Computed values

r2SCAN+rVV10 predicts that a manganese adatom on niobium (110) has a shortest distance to an Nb atom at the most stable adsorption site of 2.67 Å, an adatom height at the lowest-energy site, relative to the outermost atom of the clean surface of 2.03 Å, a QTAIM (Bader) charge at the minimum-energy site of -0.04 e and an absolute Hirshfeld spin moment of the adatom at its most stable site of 4.29 μ_B.
DFT (r2SCAN) predicts that vanadium (V, which isn't a vacancy) on Al's site in InAl7N8 (Cm) (an ordered alloy, on the 4b site with 4 N neighbours at a mean 1.90 Å) has a μ_V in the PAW sphere at defect charge state q = -1 of 2.34 μ_B.
HISS gives the N-decorated V_O near the interface between the (001) face of monoclinic HfO$_{2}$ and amorphous SiO$_{2}$ (2.5 Å into the monoclinic HfO2 from interface 1) (remark: one site in one model; a metastable level in HSE06; the same calculation in HSE06 missed its lab check) a thermodynamic transition level ε(+2/+1) referenced to the valence band maximum of monoclinic HfO$_{2}$ of 2.48 eV, a thermodynamic transition level ε(+1/0) referenced to the valence band maximum of monoclinic HfO$_{2}$ of 2.32 eV and a thermodynamic transition level ε(0/-1) referenced to the valence band maximum of monoclinic HfO$_{2}$ of 2.02 eV.
DFT (r2SCAN) gives In$_{2}$O$_{3}$ (Ia-3) doped with niobium to 4.8×10²⁰ cm⁻³ (1.56% of the indium sites) (periodic array of neutral dopants, site beside 6 O, at the undoped r2SCAN lattice, site symmetry 2, no spin-orbit coupling) (remark: the same calculation in HSE06 missed its lab check) an electron effective mass from the plasma frequency of 0.397 mₑ and an unscreened Drude plasma energy of 1.82 eV.
hybrid DFT (HSE06) gives Cl on C's site next to P on Si's site in 4H-SiC (P63mc) (4H polytype, charge -1, spin 1/2, on the hexagonal site of C and the quasi-cubic site of Si, about C1 symmetry, nucleus: P with 3 C at 1.80 to 1.81 Å and 3 Si at 2.47 to 2.48 Å, part of the defect, 4.19 Å from the atom with the most spin) (remark: rough, as it's sensitive to the k-mesh; the isotropic part lacks core polarization) a smallest-magnitude principal value of the ³¹P hyperfine tensor of 0.01 MHz, an intermediate-magnitude principal value of the ³¹P hyperfine tensor of -0.38 MHz and a ³¹P principal hyperfine coupling constant (largest in magnitude) of 4.70 MHz.
r2SCAN+rVV10 predicts that the ligand transfer F* + B(CH3)3 → CH3* + BF(CH3)2, which hands CH3 to a top Al atom (originally bonded to 3 O and 3 F) on fluorinated α-Al2O3(0001), with 15.3 F per nm² (1.37 nm² cell) (remark: not checked against measurements; a surface atom is also pulled from its site) has an energy change from the separated reactants to the products as adsorbed, desorption not included of 2.06 eV.
optB88-vdW//rev-vdW-DF2 gives the reaction vtms* → Si(CH3)3* + CH2CH* on Al/Cu-terminated θ-CuAl2(101) (vtms: vinyltrimethylsilane, SiC5H12) (remark: not checked against measurements) a reaction energy with each species adsorbed separately of 0.13 eV.
r2SCAN+rVV10 predicts that a vacuum-separated ZrO$_{2}$ (101) slab containing 6 cation planes and constructed from the tetragonal structure (space group P42/nmc) (indexed on a 3.6 × 3.6 × 5.2 Å cell, 1×2 cell, bare, doped with 2 La for Zr and 1 O vacancy per 91 Å² cell, dopants in the outermost cation layer) (remark: this method missed its lab check; the doped film is only metastable with the dopants in the middle) has an E$_{seg}$(La) relative to mid-slab sites (negative if the segregated site is preferred) of -1.722 eV per La.